Simulation summary

r2SCAN+rVV10 shifted to the HSE06 gap run on Pb3SnTe4 (Pmn21, no. 31) finished: n (E ∥ a, λ = 589 nm) = 3.64, refractive index n along [010] at λ = 589 nm = 4.20, index of refraction along c at a wavelength of 589 nm = 5.98
r2SCAN shifted to the HSE06 gap run on Na2CeCu2S4 (C2/m) finished: refractive index along c* at a wavelength of 589 nm = 2.71, refractive index n along [010] at λ = 589 nm = 2.87, n (E ∥ a, λ = 589 nm) = 3.61
r2SCAN shifted to the HSE06 gap run on BaAuScS3 (P21/m) finished: 589 nm refractive index for polarization 4° off the c-axis = 2.87, refractive index n along [010] at λ = 589 nm = 2.90, refractive index at 589 nm for light polarized almost perpendicular to the bc plane = 2.98
r2SCAN shifted to the HSE06 gap run on LiCa3SbO6 (R-3c) finished: real part of the refractive index at 589 nm with the electric field perpendicular to c = 1.84, index of refraction along c at a wavelength of 589 nm = 1.83